{"formula": "cyclo[CCH(O)CH2CH2CCHCH2CH]_ad → CCHCH2CHCCH2CH2CHO_ad on the (0001) surface of Ru", "xc": "harmonic transition-state theory on r²SCAN+rVV10//rev-vdW-DF2", "remark": "the same calculation in rev-vdW-DF2 missed its lab check on barriers", "lg(k_fwd/s⁻¹) at 200 °C": 9.2, "lg(k_fwd/s⁻¹) at 300 °C": 10.0, "lg(k_fwd/s⁻¹) at 400 °C": 10.5, "lg(k_rev/s⁻¹) at 300 °C": 1.5}
{"formula": "dissociation of adsorbed Rh(CH3NC(CH3)NCH2) into Rh* and CH3NC(CH3)NCH2* on Rh(111)", "xc": "harmonic transition-state theory on r²SCAN+rVV10//rev-vdW-DF2", "remark": "the same calculation in rev-vdW-DF2 missed its lab check on barriers; the slab's lower magnetic state isn't used", "lg(k_fwd/s⁻¹) at 200 °C": 9.6, "lg(k_fwd/s⁻¹) at 300 °C": 10.3, "lg(k_fwd/s⁻¹) at 400 °C": 10.8, "log10 of the reverse rate constant in s⁻¹ at 300 °C, per site at unit coverages": 9.9}